Q: What does r2SCAN give for Br trapped at a vacancy of N in TiAlN2 (I41/amd) (Br next to 3 Al and 3 Ti and 10 N) (remark: not checked against measurements; the small cell strains the interstitial, raising its energy)?
A: The binding energy of interstitial Br to the vacancy (positive if they attract, without zero-point energy) is 6.22 eV and the binding energy of interstitial Br to the vacancy (positive if they attract, with zero-point energy) is 6.22 eV.